We ran r²SCAN on the (110) face of full-Heusler MnCo2Sb (outermost layer MnCo2Sb, subsurface MnCo2Sb) and found that its tensile surface stress τ averaged over in-plane directions is 2.3 N/m. We ran HSE06 on a F(O)-Ga(Zr) pair in monoclinic ZrO2 [#14] (remark: the host may rearrange around F_O–Ga_Zr(+2)) and found that its ε(2+/+) − Ev is 0.26 eV and its Ec − ε(2+/+) is 4.95 eV.